DFT results

According to rev-vdW-DF2, the Langmuir–Hinshelwood step MoF₆* + Si* → MoF₅* + SiF* on the (321) surface of Mo precovered with 5.4 Si per nm² (cell cross-section 1.11 nm^2) (remark: this method missed its lab check on clean surfaces' barriers; the barrier may be too low, as DFT didn't follow the whole path; DFT didn't follow the whole path) has an E_act vs. separately adsorbed reactants of 0.53 eV. At the RPBE//rev-vdW-DF2 level, Al(CH₃CH(CH₂)CH₃)3F* + RuF₄* → Al(CH₃CH(CH₂)CH₃)2F* + Ru(CH₃CH(CH₂)CH₃)F₄* on the Al/Ru-terminated RuAl(110) surface (remark: the barrier may be too low, as DFT didn't follow the whole path) shows an E_act vs. separately adsorbed reactants of 0.74 eV. According to RPBE//rev-vdW-DF2, the reaction HCOOH* + F* → HCOO* + HF* on Ir(100) (remark: a lower minimum lies just before the saddle) has an E_act vs. separately adsorbed reactants of 0.30 eV. According to r2SCAN+rVV10//rev-vdW-DF2, the reaction Ru(acac)2(CO)2* + O* → Ru(CH3C(O)CHC(CH2)O)(acac)(CO)2* + OH* on Ru(0001) precovered with 5.0 O per nm² (1.59 nm² cell, acac: acetylacetonate) (remark: the same calculation in rev-vdW-DF2 missed its lab check on clean surfaces' barriers) has an E_act vs. separately adsorbed reactants of 1.11 eV.